DFT results

crystal & symmetry & system & method & remark & migration barrier for interstitial H in all three directions, by HSE06 [eV] \\
\hline
orthorhombic perovskite lanthanum vanadite & - & - & HSE06 (on a learned potential's structures, which DFT didn't relax again where its forces were small, with any size correction from that potential's own relaxations, and in HSE06's lattice) & here with no correction for the supercell's size & 0.48 \\
germanium dioxide & C2/c & ion: H, by: interstitial, directions: 3 & HSE06 (on a learned potential's structures, which DFT didn't relax again where its forces were small, with any size correction from that potential's own relaxations, and in HSE06's lattice) & - & 0.43 \\
rhombohedral lanthanum gallate & - & ion: H, by: interstitial, directions: 3 & HSE06 (on a learned potential's structures, which DFT didn't relax again where its forces were small, with any size correction from that potential's own relaxations, and in HSE06's lattice) & - & 0.30 \\